Crystal & Theory & Result \\
\hline
Mo$_{2}$N(100) on top of cubic ZnS(110) & r2SCAN+rVV10 & minimum distance across the interface d$_{min}$ 2.35 Å; interface dipole barrier -0.53 eV \\
Cu$_{3}$Al(100) on top of AgTaF$_{6}$(102) & r2SCAN+rVV10 & minimum distance across the interface d$_{min}$ 1.84 Å; interface dipole barrier -1.06 eV \\
Ta$_{3}$AlC$_{2}$(0001) on top of AlF$_{3}$(0001) & r2SCAN+rVV10 & minimum distance across the interface d$_{min}$ 1.79 Å; interface dipole barrier -1.94 eV \\
Er(0001) on top of InSe(0001) (P6$_{3}$/mmc) & r2SCAN+rVV10 & minimum distance across the interface d$_{min}$ 2.63 Å; interface dipole barrier -1.93 eV \\
Hf$_{2}$S(0001) on top of Te(10$\bar{1}$0) & r2SCAN+rVV10 & minimum distance across the interface d$_{min}$ 2.79 Å; interface dipole barrier -0.38 eV \\
NiGe(001) on top of WSe$_{2}$(0001) & r2SCAN+rVV10 & minimum distance across the interface d$_{min}$ 2.89 Å; interface dipole barrier 0.28 eV \\
CoSn$_{2}$(100) on top of Rb$_{2}$TeCl$_{6}$(111) & r2SCAN+rVV10 & minimum distance across the interface d$_{min}$ 3.50 Å; interface dipole barrier 0.28 eV \\
VN(100) on top of Sb$_{2}$Te$_{3}$(0001) & r2SCAN+rVV10 & minimum distance across the interface d$_{min}$ 3.03 Å; interface dipole barrier -0.60 eV \\
F-43m BeTe(100) on I-42d ZnSnAs2(100), fit 3 & r2SCAN+rVV10 & closest atomic contact across the interface 2.26 Å \\
NdGa$_{2}$(10$\bar{1}$2) on top of cubic SrZrO$_{3}$(100) & r2SCAN+rVV10 & minimum distance across the interface d$_{min}$ 2.50 Å; interface dipole barrier 0.68 eV \\
WO$_{3}$(001) on top of Ca$_{2}$Ta$_{2}$O$_{7}$(100) & r2SCAN+rVV10 & minimum distance across the interface d$_{min}$ 2.01 Å; interface dipole barrier 0.80 eV \\
Nb$_{3}$Ge(111) on top of ZnCl$_{2}$(100) & r2SCAN+rVV10 & minimum distance across the interface d$_{min}$ 2.52 Å; interface dipole barrier -0.92 eV \\